When the nonpolar orthorhombic Pbcn polymorph of HfO₂ (film constrained in plane to the (011) net of the polar phase, biaxially strained by +1%, in its own energetically favored orientation) is calculated with r2SCAN+rVV10, the mean Bader charge of Hf is 2.74 e and the mean Bader charge of O is -1.37 e.

When an F atom (bonded to C; one of 6 alike) of intact adsorbed hexafluorobutadiene on bare RuAl(110) (coverage 1.00 per nm²) is calculated with r2SCAN on r2SCAN+rVV10 geometries (remark: at best metastable, as a reacted form is lower), the Bader charge of F (ground state) is -0.67 e, the Bader charge of F (with the core hole, counting its charge) is 0.03 e, the adsorbate's gain of Bader electrons with the core hole (which overstates the charge transfer) is 0.64 and the range of the initial-state F 1s shifts over the like atoms (highest less lowest) is 0.14 eV.

We ran harmonic transition-state theory on rev-vdW-DF2 on the formation of Al(N(CH₃)₂)3Br* and TaBr₄* from Al(N(CH₃)₂)3* and TaBr₅* on the Al termination of Al₃Ta(110) (remark: this method missed its lab check on barriers) and found that its log10 of the forward rate constant in s⁻¹ (200 °C, per site at unit coverages) is 1.0, its log10 of the forward rate constant in s⁻¹ (300 °C, per site at unit coverages) is 3.2, its log10 of the forward rate constant in s⁻¹ (400 °C, per site at unit coverages) is 4.7 and its log10 of the backward rate constant in s⁻¹ (300 °C, per site at unit coverages) is -2.4.

When a Nb atom (in Cl2Nb; bonded to 2 Cl, and to 3 Si of the surface) of reacted NbCl5 (split into Cl2Nb (on Si) and 3 × Cl (on Si)) on unpassivated silicon (100) in the p(2×2) tilted-dimer structure (at a coverage of 0.85/nm²) is calculated with HSE06 ΔSCF on r2SCAN+rVV10 geometries (remark: its lab check passed, but had no case like this; its calibration, in a metal, may not carry over; other products may be lower; less sure, as electrons probably drifted into a level that the hole pulls down; less sure for a transition metal in a compound), the core-level Nb 3d5/2 binding energy (from the vacuum level of the adsorbate-free surface, calibrated to one measured line) is 209.42 eV.

When gaseous GeF3(OH) (name: trifluoro(hydroxy)germane) is calculated with CCSD(T)//ωB97X-D3(BJ) (remark: not checked against measurements), the vertical ionization energy is 13.73 eV, the adiabatic ionization energy is 12.68 eV, the adiabatic electron affinity is 0.89 eV and the anion vertical detachment energy is 3.34 eV.

When an intermediate in the gas-phase ligand metathesis ZrCl₄ + AlH₃ → ZrHCl₃ + AlH₂Cl (S = 0, new bonds formed and old bonds not yet broken) is calculated with ωB97X-D3(BJ), the entropy at 298 K and 1 bar relative to the separated reactants is -142.8 J/(mol K), the Zr-Al distance (additional bond between the two reactants) is 2.74 Å, the Zr-Al Mayer bond order (additional bond between the two reactants) is 0.40, the Zr-H distance (additional bond between the two reactants) is 2.11 Å, the Zr-H Mayer bond order (additional bond between the two reactants) is 0.34 and the total Hirshfeld charge on the first reactant's atoms is -0.10 e.

We ran r²SCAN on vacancy-mediated Na diffusion in HfN (hafnium nitride) in Fm-3m, No. 225 (substitutional on the Hf site, paired with V_Hf) and found that its Bader charge of Na (at the transition state) is 0.81 e, its magnetic moment of Na (at the transition state) is 0.0 μB, its relaxation volume (at the transition state) is 3.5 Å³, its shortest Na-N distance (at the transition state) is 2.20 Å and its shortest Na-Hf distance (at the transition state) is 2.52 Å.

When MoCl5 adsorbed on a full inhibitor layer of trichloro(propyl)silane (bound by Si(nPr)Cl3 + H* → SiC3H7Cl2* + HCl; 2.7 per nm²), less one molecule per cell, on a-Al₂O₃ slab with 7.2 surface OH per nm² (supercell area 1.11 nm², p_gas = 10 Pa) is calculated with transition-state theory on rev-vdW-DF2//r2SCAN+rVV10 (remark: not checked against measurements; one patch of a glass that a learned potential made; the slab has a lower form; with estimated vibrations), the log10 of the equilibrium fractional coverage by the intact molecule, ignoring reactions (400 °C) is -5.7.

When polar orthorhombic (Pca21) HfO2 with Ca on 3.12% of the cation sites and compensating vacancies on 1.56% of the O sites (stress-free, one quasi-random Hf31CaO63 cell, single domain, axis 1 the long one and 3 along the polarization as counted from fluorite) is calculated with r²SCAN (remark: not checked against measurements), the elastic constant C11 is 373 GPa, the elastic constant C22 is 399 GPa, the elastic constant C33 is 398 GPa, the elastic constant C23 is 130 GPa, the elastic constant C13 is 111 GPa and the elastic constant C12 is 144 GPa.

When the reaction [C2H5S]* + Hf(NMe2)4 → NMe2* + [C2H5S]Hf(NMe2)3 (Hf(NMe2)4 = tetrakis(dimethylamido)hafnium) at a full inhibitor layer of diethyl sulfide (bound by Et2S → C2H5S* + C2H5*; 2.7 per nm²) on W(110) (clean surface) (supercell area 1.48 nm², p_gas = 10 Pa) is calculated with transition-state theory on optB88-vdW//r2SCAN+rVV10 (remark: not checked against measurements; from a constrained structure, not a true saddle; the constraint may raise the top; with estimated vibrations), the log10 of the net rate per site in s⁻¹, ignoring competing reactions (150 °C) is -21.6, the log10 of the net rate per site in s⁻¹, ignoring competing reactions (250 °C) is -18.6 and the log10 of the net rate per site in s⁻¹, ignoring competing reactions (350 °C) is -16.6.

When a single gas-phase pair of neutral Na and Hg atoms (lowest electronic state found, head-on collision, vs. center-of-mass energy) is calculated with scalar-relativistic r2SCAN (remark: not checked against measurements), the distance of closest approach (at 1 eV) is 2.239 Å, the distance of closest approach (at 3 eV) is 1.953 Å, the distance of closest approach (at 10 eV) is 1.616 Å, the distance of closest approach (at 30 eV) is 1.325 Å, the distance of closest approach (at 100 eV) is 1.032 Å and the distance of closest approach (at 300 eV) is 0.779 Å.

When N₂H₄* + Cl* → NH₂NH* + HCl* on Mo(321) is calculated with harmonic transition-state theory on optB88-vdW//rev-vdW-DF2 (remark: the same calculation in rev-vdW-DF2 missed its lab check on barriers; only an estimate, as no saddle converged), the log10 of the forward rate constant in s⁻¹ (200 °C, per site at unit coverages) is -6.6, the log10 of the forward rate constant in s⁻¹ (300 °C, per site at unit coverages) is -3.0, the log10 of the forward rate constant in s⁻¹ (400 °C, per site at unit coverages) is -0.5 and the log10 of the backward rate constant in s⁻¹ (300 °C, per site at unit coverages) is 10.1.

We ran optB88-vdW//rev-vdW-DF2 on an adlayer of CHC on Al/Rh-terminated RhAl(110) (1.01 nm² cell) (remark: not checked against measurements) and found that its mean formation energy per adsorbate (1.0 per nm², against CH4(g) and H2(g)) is 3.10 eV, its mean formation energy per adsorbate (2.0 per nm², against CH4(g) and H2(g)) is 3.12 eV, its mean formation energy per adsorbate (4.0 per nm², against CH4(g) and H2(g)) is 3.11 eV, its mean formation energy per adsorbate (4.9 per nm², against CH4(g) and H2(g)) is 3.31 eV, its mean formation energy per adsorbate (5.9 per nm², against CH4(g) and H2(g)) is 3.48 eV and its mean formation energy per adsorbate (7.9 per nm², against CH4(g) and H2(g)) is 3.82 eV.

We ran r²SCAN on a Zn atom (bonded to 3 O; to 4 O without the defect; 2.38 Å from the defect) at an O vacancy (charge +2; the missing O was bonded to 2 Ga and 2 Zn; nearest metals Zn at 2.4 Å, Ga at 2.4 Å, Zn at 2.5 Å, Ga at 3.0 Å and Zn at 3.1 Å) in amorphous In-Ga-Zn-O (In:Ga:Zn = 1:3:6) (remark: not checked against measurements; a learned potential made the glass; without the cell's charged background, about 0.2 eV higher per unit of positive charge; with the core hole its sign may differ) and found that its initial-state Zn 1s binding-energy shift (relative to its element's mean in the defect-free film) is 0.48 eV and its initial-state Zn 1s binding-energy shift (relative to the same atom without the defect) is 0.80 eV.

When the gas-phase dissociation AlMe2Et⁻ → AlMe2 + C2H5⁻ is calculated with ωB97M-V//ωB97X-D3(BJ) (remark: not checked against measurements; the ion is at best metastable), the dissociation energy at 0 K is 3.44 eV.

We ran optB88-vdW//r2SCAN+rVV10 on an inhibitor layer of butanoic acid (bound by nPrCOOH + OH* → C4H7O2* + H2O) on amorphous SiO2 with 4.1 OH per nm² (1.45 nm² cell) (remark: r2SCAN+rVV10 missed its lab check on layers' densities and losses; one patch of a glass that a learned potential made; the slab has a lower form) and found that its reaction energy per added molecule (from 0 to 0.7 per nm²) is -0.46 eV, its reaction energy per added molecule (from 0.7 to 1.4 per nm²) is -0.16 eV, its reaction energy per added molecule (from 1.4 to 2.1 per nm²) is 0.04 eV, its reaction energy per added molecule (from 2.1 to 2.8 per nm²) is -0.23 eV, its reaction energy per added molecule (from 2.8 to 3.4 per nm²) is 0.03 eV and its reaction energy per added molecule (from 3.4 to 4.1 per nm²) is 0.33 eV.

We ran PBE0-D3(BJ) on r2SCAN+rVV10 geometries on the reaction Si-O + HBr → Si-Br + H-O of one molecule with one Si-O bond in non-crystalline Si₂N₂O (single typical site: bond length 1.6 Å, Si under attack with 3 O and 1 N neighbors, departing O with 2 Si neighbors and a bond angle of 145°) (remark: not checked against measurements; a learned potential made the glass; other bonds change too) and found that its energy of the molecule beside the bond before it reacts (relative to the free gas and the empty glass) is 2.53 eV.

We ran r2SCAN+rVV10 on the reaction Ru(tmm)(CO)3 → Ru(tmm)(CO)2* + CO* (and then CO leaves to the gas; Ru(tmm)(CO)3 = tricarbonyl(trimethylenemethane)ruthenium) on disordered RuO₂ on Ru(0001) with an OH density of 3.8 nm⁻² (ruthenium native-oxide model) (1.57 nm² supercell) (remark: not checked against measurements; one patch of a glass that a learned potential made) and found that its reaction energy (from the separated reactants to the adsorbed products, with the surface annealed) is -0.63 eV, its reaction energy (from the separated reactants to the separated products, with the surface annealed) is 0.74 eV and its desorption energy of the gaseous product is 1.37 eV.

When Zr-site Na (Na_{Zr}) in HfZrO₄ (HZO) in Cmmm, No. 65 is calculated with HSE, the distance from the Na atom to its nearest neighbour, O (charge +1) is 2.14 Å, the displacement of the Na atom from the lattice site (charge +1) is 0.13 Å, the distance from the Na atom to its nearest neighbour, O (charge 0) is 2.10 Å, the displacement of the Na atom from the lattice site (charge 0) is 0.34 Å, the distance from the Na atom to its nearest neighbour, O (charge -3) is 2.22 Å and the displacement of the Na atom from the lattice site (charge -3) is 0.01 Å.

We ran r2SCAN with a full core hole on an O atom (neighbours Ga at 1.90 Å (which has 4 O), In at 2.09 Å (5 O), In at 2.29 Å (6 O), In at 2.29 Å (4 O); 2.69 Å from the defect) at an O vacancy (charge 0; the missing O was bonded to 3 In; nearest metals In at 2.0 Å, In at 2.1 Å, In at 2.3 Å, In at 2.9 Å and Zn at 3.2 Å) in amorphous In-Ga-Zn-O (In:Ga:Zn = 10:1:1) (remark: such values missed their lab check; a learned potential made the glass; it may ionize in a larger cell) and found that its shift of the onset of the O K-edge absorption (relative to the same atom without the defect) is -0.76 eV and its shift of the centroid of the O K-edge absorption (relative to the same atom without the defect) is -0.24 eV.

When antipolar o-Hf₀.₅Zr₀.₅O₂ (Pbca) with 6.25% Ga cation substitution compensated by 1.56% vacancies on the O sublattice (polar-phase (001) in-plane lattice, ε_∥ = -1%, this phase in its lowest-energy epitaxial orientation, single quasirandom Hf₁₅Zr₁₅Ga₂O₆₃ supercell) is calculated with r2SCAN+rVV10 (remark: not checked against measurements), the energy relative to the polar Pca21 film is -9.7 meV per formula unit.

When the F_O defect in a-In-Zn-O (In/Zn = 2/1) (site-averaged, Fermi level at the conduction band minimum (n-type limit), ½F₂ and ½O₂ references) is calculated with DD-PBE0 (remark: a learned potential made the glass; not checked against measurements; some sites trap no further electrons), the formation energy (charge +1) is -1.31 eV.

We ran HSE06 on r2SCAN geometries on bulk Ge (Fd-3m) containing Ga_Ge defects at a site fraction of 1.56% (6.8×10²⁰ cm⁻³) (periodic neutral impurities, r2SCAN lattice of the undoped host, spin-orbit coupling neglected, conduction band minimum taken at the L point) (remark: not checked against measurements) and found that its Fermi level below the valence band edge (undoped host with as many holes in jellium) is 0.326 eV.

When a surface Ru atom (bonded to 2 H and 9 Ru; level with the adsorbate-free surface's top heavy atom; one of 2 alike) beside reacted 3-hexyne (turned into C6H11 (with H from the slab, on H and Ru)) on Ru(0001)-(1×1)-H with H in all fcc hollows (at a coverage of 0.99/nm²) is calculated with PBEsol ΔSCF on r2SCAN+rVV10 geometries (remark: its lab check passed, but had no case like this; other products may be lower), the core-level Ru 3d5/2 binding energy (from the Fermi level, calibrated to one measured line) is 279.72 eV and the core-level Ru 3d5/2 binding-energy shift (relative to the substrate's own line) is -0.28 eV.

When CH3C(CH)CH adsorbed on N-terminated ε-TaN(10-11) is calculated with rev-vdW-DF2 (remark: this method missed its lab check), the formation energy (against CH4(g) and H2(g)) is 2.31 eV.

When gaseous Cu(NMe2) (name: (dimethylamido)copper) is calculated with ωB97M-V without VV10//ωB97X-D3(BJ), the dipole moment is 2.99 D.

We ran HSE06 on r2SCAN geometries on an O atom (bonded to 2 In and 2 Zn at 1.97 to 2.29 Å) in amorphous In-Ga-Zn-O (In:Ga:Zn = 4:1:1) (non-defective cell, melt-quench realization 2) (remark: such values missed their lab check; a learned potential made the glass; the sign means little, as η is near 1) and found that its quadrupole coupling C_Q of ¹⁷O is -3.40 MHz.

We ran r²SCAN on a regular Si-Si bond with added F near the interface of Si4O5N2 on Si(001) (1.0 Å on the silicon side of interface no. 1) (remark: one site in one model; not checked against measurements) and found that its binding energy (positive if bound) relative to a free F atom (Fermi level at the VBM of Si) is 4.92 eV and its binding energy (positive if bound) relative to a free F atom (Fermi level at mid-gap of Si) is 4.54 eV.

We ran scalar-relativistic r2SCAN on a single gas-phase pair of neutral Sr and La atoms (lowest-energy state found, separate α and β spatial orbitals) and found that its expectation value of S² (2.4 Å apart) is 4.00, its expectation value of S² (2.6 Å apart) is 4.15, its expectation value of S² (2.8 Å apart) is 4.08 and its expectation value of S² (3 Å apart) is 4.19.

When an O atom (bonded to 3 Zn; to 4 Zn without the defect; 1.45 Å from the defect) at interstitial H (charge +1; as a hydroxyl; nearest metals Zn at 2.4 Å, In at 2.5 Å, Zn at 2.6 Å, In at 2.7 Å and Zn at 2.7 Å) in amorphous In-Zn oxide (In:Zn = 1:1) is calculated with LAK on r2SCAN geometries (remark: such values missed their lab check; a learned potential made the glass; includes a lasting rearrangement of the glass; the sign means little, as η is near 1), the quadrupole coupling C_Q of ¹⁷O is 2.13 MHz.

We ran r²SCAN on an O atom (of a hydroxyl; neighbours Zn at 1.97 Å (which has 4 O), Ga at 2.18 Å (5 O), In at 2.26 Å (6 O); H at 1.009 Å; 1.01 Å from the defect) at interstitial H (charge -1; as a hydroxyl; nearest metals Ga at 2.4 Å, Zn at 2.5 Å, Zn at 2.5 Å, In at 2.5 Å and Zn at 2.6 Å) in amorphous In-Ga-Zn-O (In:Ga:Zn = 2:1:3) (remark: not checked against measurements; a learned potential made the glass; it may ionize in a larger cell; metals trap two of the electrons, and in HSE06 such forms are almost never as stable as charge +1; includes a lasting rearrangement of the glass; without the cell's charged background, about 0.2 eV higher per unit of positive charge; with the core hole its sign may differ) and found that its initial-state O 1s binding-energy shift (relative to its element's mean in the defect-free film) is 0.37 eV and its initial-state O 1s binding-energy shift (relative to the same atom without the defect) is 0.89 eV.

We ran r²SCAN on a Zn atom (neighbours O at 1.90, 1.95 and 2.09 Å; nearest metal Zn at 2.66 Å; 1.29 Å from the defect) with the most spin in its sphere at an O vacancy (charge +1; the missing O was bonded to 1 In and 3 Zn; nearest metals Zn at 1.3 Å, Zn at 1.7 Å, Zn at 2.3 Å, In at 2.6 Å and Zn at 3.3 Å) in amorphous In-Zn-O with In:Zn = 1:5 (remark: a learned potential made the glass; it may ionize in a larger cell; this form is never the stable one in HSE06) and found that its net s spin on the atom (in its PAW sphere) is 0.056 electrons, its net p spin on the atom (in its PAW sphere) is 0.050 electrons and its net d spin on the atom (in its PAW sphere) is 0.006 electrons.